First-principles data

HSE06 on r²SCAN geometries predicts that an O vacancy holding one H (charge 0; as H on metal; the missing O was bonded to 1 In and 2 Ga; nearest metals Ga at 1.6 Å, In at 2.1 Å, Ga at 2.4 Å, In at 3.5 Å and Zn at 3.5 Å) in amorphous InGaZnO4 with a low mass density of 5.53 g cm⁻³ (remark: not checked against measurements; a learned potential made the glass; this form is never the stable one in HSE06) has an rms width of the whole ESR spectrum from In, Ga and H hyperfine coupling of 58.0 mT, an RMS field spread σB of the whole In, Ga and H EPR hyperfine pattern about its center of gravity (largest single-nucleus contribution excluded) of 17.6 mT and a spin participation number divided by the number of atoms in the cell (N ≈ 170) of 0.039.

HSE06 on r²SCAN geometries gives interstitial H (charge 0; as H on metal; nearest metals Zn at 1.8 Å, Zn at 1.9 Å, Zn at 3.0 Å, Ga at 3.2 Å and Zn at 3.3 Å) in a-Ga-Zn-O (cation ratio Ga:Zn = 1:1) (remark: not checked against measurements; a learned potential made the glass; the structure isn't a minimum in HSE06; this form is never the stable one in HSE06) an rms width of the whole ESR spectrum from In, Ga and H hyperfine coupling of 15.8 mT, an RMS field spread σB of the whole In, Ga and H EPR hyperfine pattern about its center of gravity (largest single-nucleus contribution excluded) of 1.1 mT and a spin participation number divided by the number of atoms in the cell (N ≈ 160) of 0.041.

DFT-r2SCAN gives an O vacancy (charge +1; the missing O was bonded to 1 In, 1 Ga and 1 Zn; nearest metals Ga at 1.9 Å, Zn at 2.3 Å, In at 2.5 Å, Ga at 3.2 Å and Zn at 3.2 Å) in In-Ga-Zn oxide (amorphous, 1:2:1 metal atomic ratio) (remark: not checked against measurements; a learned potential made the glass; this form is never the stable one in HSE06) an rms width of the whole ESR spectrum from In, Ga and H hyperfine coupling of 87.5 mT, an RMS field spread σB of the whole In, Ga and H EPR hyperfine pattern about its center of gravity (largest single-nucleus contribution excluded) of 29.2 mT and a spin participation number divided by the number of atoms in the cell (N ≈ 170) of 0.037.

HSE06 on r²SCAN geometries gives interstitial H (charge 0; with a neutral H atom or a hole on O) in In-Ga-Zn oxide (amorphous, 1:3:2 metal atomic ratio) (remark: not checked against measurements; a learned potential made the glass; such forms are almost never the stable ones; most sites ionize in HSE06) a site-averaged root-mean-square width of the overall ESR hyperfine envelope from In, Ga and H nuclei (9 sites) of 21.7 mT, a narrowest overall EPR linewidth (standard deviation) from In, Ga and H hyperfine interactions across 9 sites of 11.6 mT, a largest overall EPR linewidth (standard deviation) from In, Ga and H hyperfine interactions across 9 sites of 41.0 mT and a spread in overall ESR rms width from combined In, Ga and H hfs (1σ over 9 sites) of 8.8 mT.

DFT-r2SCAN gives interstitial H (charge 0; as a hydroxyl; nearest metals Ga at 2.2 Å, Ga at 2.6 Å, Ga at 2.7 Å, Ga at 2.7 Å and Ga at 2.7 Å) in amorphous Ga2O3 (remark: not checked against measurements; a learned potential made the glass; this form is never the stable one in HSE06) an rms width of the whole ESR spectrum from In, Ga and H hyperfine coupling of 130.1 mT, an RMS field spread σB of the whole In, Ga and H EPR hyperfine pattern about its center of gravity (largest single-nucleus contribution excluded) of 4.6 mT and a spin participation number divided by the number of atoms in the cell (N ≈ 180) of 0.020.